Computed values

GGA-PBE gives IrOsSb2Ta2 [I-42d] a volume per atom of 20 Å^3/atom.
G₀W₀@r2SCAN gives gahnite (Al2O4Zn) a minimum over k of E_c(k) − E_v(k) in r2SCAN-based G0W0 of 7.23 eV and an E_g,dir − E_g (G0W0 on r2SCAN) of 0.02 eV.
r2SCANh predicts that ClF6LaPb2 [R3m] has a magnetization M of 0.0 Bohr magnetons per atom.
r2SCAN meta-GGA gives BaLa2S4 [I-42d] a mass density of 5.01 g/cm³, an energy above the convex hull of competing phases of 21 meV/atom and a cohesive energy of 5.59 eV atom⁻¹. Measurements on BaLa2S4 (Th3P4 type, I-43d) find a density of 5.09 g/cm³ (X-ray density).
r2SCAN meta-GGA predicts that AgPS3 [C2/m] has a mass density of 3.50 g/cm³, an energy above the convex hull of competing phases of 6 meV/atom and a cohesive energy of 3.26 eV atom⁻¹.
r2SCAN meta-GGA gives AsF6Tl [Fm-3m] a magnetization M of 0.0 Bohr magnetons per atom.
r2SCAN+rVV10 predicts that ordered Cs0.5Rb0.5MnH3 [Fm-3m] has a volume per atom of 14 Å^3/atom.
r2SCAN meta-GGA gives CuRhSe3Te [P2_1] a volume per atom of 20 Å^3/atom.
HSE06 hybrid DFT predicts that CsGaS2-mC16 has a computed minimum direct band gap of 4.43 eV.
r2SCAN meta-GGA predicts that LiAl2SbO6 [R3] has a volume per atom of 9 Å^3/atom.
r2SCAN meta-GGA gives Ge2PtTb [Immm] (remark: 4f moments left out) a magnetization M of 0.0 Bohr magnetons per atom.
r2SCAN meta-GGA gives Cr4MnS8Zn [F-43m] a computed minimum direct band gap of 0.99 eV.
r2SCAN+U gives Br6MnRu [P-31m] an E_f of -0.7 eV atom⁻¹.
r2SCAN meta-GGA predicts that AgBaSi [P6_3/mmc] has a mass density of 5.40 g/cm³, a cohesive energy of 3.52 eV atom⁻¹ and a D(E_F) of 0.751 per eV per atom.
r2SCAN meta-GGA predicts that NiPV [Pnma] has a volume per atom of 11 Å^3/atom.
r2SCAN meta-GGA gives Ni3O6Pt [R3] a computed band gap E_g of 0.6 eV.
r2SCAN+U gives RbMn2Cl5 [P6/mmm] an E_f of -1.5 eV atom⁻¹.
HSE06 hybrid DFT predicts that CsCu2ICl2 [Cmcm] has a computed minimum direct band gap of 3.51 eV.
GGA-PBE gives colquiriite-type CaF6GaLi an E_f of -3.2 eV atom⁻¹.
HSE06 hybrid DFT predicts that BLiO6Si2 [P1] has a computed band gap E_g of 7.5 eV.
r2SCAN+rVV10 gives F7LaV [Pmmn] a mass density of 4.74 g/cm³, an energy above the convex hull of competing phases of 29 meV/atom and a cohesive energy of 5.45 eV atom⁻¹.
r2SCAN+rVV10 predicts that ZrI3 [Pmmn] has a magnetization M of 0.0 Bohr magnetons per atom.
r2SCAN meta-GGA gives Co3Fe4Si [Im-3m] a mass density of 7.82 g/cm³, an energy above the convex hull of competing phases of 133 meV/atom, a cohesive energy of 4.84 eV atom⁻¹ and a D(E_F) of 0.70 per eV per atom.
r2SCAN+rVV10 predicts that Cr3Mn3Se8 [R-3m] has an E_f of -0.9 eV atom⁻¹.
r2SCAN meta-GGA predicts that CoMnSi2N4 [I-4] has a mass density of 4.56 g/cm³, an energy above the convex hull of competing phases of 17 meV/atom and a cohesive energy of 5.43 eV atom⁻¹.
r2SCAN+U predicts that CsFeO2 [Fd-3m] has an E_f of -1.8 eV atom⁻¹.
r2SCAN+rVV10 predicts that HgMoTe [P63/mmc] has an E_f of -0.1 eV atom⁻¹.
r2SCAN+U predicts that NiO6RhSr2 [Fm-3m] has a site magnetic moment (max.) of 1.70 μB, a magnetic polarization J of 0.00 T and a lowest energy among non-FM spin configurations, referenced to FM of -3 meV per magnetic atom.
r2SCAN+U predicts that Sr2PbO4-type GeMn2O4 has a site magnetic moment (max.) of 4.19 μB, a magnetic polarization J of 0.00 T and a lowest energy among non-FM spin configurations, referenced to FM of -75 meV per magnetic atom.
HSE06 hybrid DFT gives Br5CsPd2 [C2/c] a computed minimum direct band gap of 1.78 eV.
GGA-PBE gives arsenopyrite (AsFeS) a magnetization M of 0.0 Bohr magnetons per atom.
r2SCAN+rVV10 gives Ag3Cl6Sc [R-3] a computed band gap E_g of 3.1 eV.